First-principles data

* Mg2Fe2Se5 (C2/m): r²SCAN+rVV10 density 4.94 g/cm³, energy above competing phases 83 meV/atom, cohesive energy 3.78 eV/atom
* Mg5VO6 (C2/m): r²SCAN+U bulk modulus 170 GPa